Computed values

formula, symmetry, case, functional, remark, result
Ge, Fd-3m, "N on Ge's site at the 30° Shockley partial, Burgers vector 1/6⟨112⟩, line along ⟨110⟩, glide plane (111), core structure: glide set, with its core atoms paired along the line, one defect per 16.1 Å of line", r²SCAN, "this method missed its lab check in Si; the core shifts or is rebuilt, so it depends on the defects' spacing", binding energy to the dislocation (positive = attractive) at a Fermi level 0.09 eV above the VBM 1.04 eV; binding energy to the dislocation (positive = attractive) at a Fermi level 0.23 eV above the VBM 1.18 eV
GaAs, F-43m, "Sn on Ga's site at the Ga core of the Lomer edge dislocation, Burgers vector 1/2⟨110⟩, line along ⟨110⟩, glide plane (001), core structure: 5/7 ring, one defect per 16.0 Å of line", HSE06 on r²SCAN geometries, "the same calculation in r2SCAN missed its lab check in Si; includes the potential of a charged line, which depends on the cell; the crystal between the cell's cores is strongly sheared", binding energy to the dislocation (positive = attractive) at a Fermi level 0.28 eV above the VBM 0.84 eV; binding energy to the dislocation (positive = attractive) at a Fermi level 0.69 eV above the VBM 0.84 eV
silicon carbide, F-43m, "Ga_Si at the C-core Lomer edge dislocation, Burgers vector 1/2⟨110⟩, line along ⟨110⟩, glide plane (001), core structure: 5/7 ring, one defect per 12.3 Å of line", HSE06 on r²SCAN geometries, the same calculation in r2SCAN missed its lab check in Si; the crystal between the cell's cores is strongly sheared, "Eb to the dislocation (q = -1, Eb > 0 attractive) 1.34 eV"
indium phosphide, F-43m, "Al_In at the In core of the 30° Shockley partial dislocation, Burgers vector 1/6⟨112⟩, line along ⟨110⟩, glide plane (111), core structure: glide set, with its core atoms paired along the line, one defect per 16.7 Å of line", r²SCAN, this method missed its lab check in Si, binding energy to the dislocation (positive = attractive) at a Fermi level 0.56 eV above the VBM 0.16 eV; binding energy to the dislocation (positive = attractive) at a Fermi level 1.01 eV above the VBM 0.13 eV